Within HSE06, the (101) surface of Ta5Fe (P4/mmm) (9.1 Å film) (remark: doubtful) is found to have a work function of 3.6 eV.
Within HSE06, a (110) thin film of Al2BiSb (thickness ≈ 9 Å, As substituted for the outermost Bi) is found to have a theoretical band gap of 1.2 eV.
Al3N6Sc2Y (P-3m1, #164) was studied in PBE0, where its theoretical widest gap near the Fermi level equals 1.676 eV and its theoretical gap between filled and empty levels equals 1.676 eV.
Within MEAM (force field), Fe4MnNi (Amm2, #38) is found to have a bulk modulus of 166 GPa.
SrY2F8 (C2) was studied in HSE06, where its theoretical smallest direct gap equals 8.892 eV.
Within r²SCAN, the (100) surface of YCuBC (P4/nmm) (3.5 Å film) is found to have a surface energy of 1.9 J/m².
A sheet of BiSb3S3Te3 (Pm) (1 layer) was studied in HSE06+D3, where its theoretical band gap equals 1.3 eV.
A (001) film of CaO2 (about 14 Å thick, with Sr for the outermost Ca) was studied in LDA, where its ionization energy equals 3.2 eV.
Within LDA, F12Hg2MnTc (C2/m, #12) (remark: doubtful: it includes the strain energy of another functional's geometry) is found to have a formation energy of -2.2 eV per atom.
Within PET-OMat-S (machine-learned potential), Y4Ni3Ga (Pmm2) is found to have a bulk modulus of 71 GPa.
Y2IrPd3Ga4 (P-4m2) was studied in r²SCAN+SOC, where its density of states within about 0.4 eV of the Fermi level equals 0.514 states/eV per atom.
An iron dopant on a palladium site (Fe_{Pd}) in PdS6Ta2 (C2/m, #12) (1 of 5 replaced) was studied in HSE06, where its net spin moment of the cell equals 2.008 μB and its largest spin moment on one atom equals 2.237 μB.
Within PBEsol, the (100) surface of BaIr2Sn2 (I4/mmm) (4.4 Å film) is found to have a surface energy of 0.9 J/m².
Al2CaPtZn (I4mm, #107) was studied in r²SCAN, where its lattice constant a equals 4.150 Å, its lattice constant c equals 11.06 Å, its density equals 6.184 g/cm³, its mean distance to the nearest neighbour equals 2.633 Å and its shortest distance between two atoms equals 2.490 Å.
Within r²SCAN, a (001) slab of HfScZr2 (Pnma, #62) (19.2 Å slab) is found to have a mean distance to the nearest neighbour of 3.112 Å, a distance between the film's outermost nuclei of 17.74 Å and a shortest distance between two atoms of 3.027 Å.
A (100) slab of CInZr3 (C2/m, #12) (9.7 Å slab) was studied in r²SCAN, where its work function equals 3.7 eV.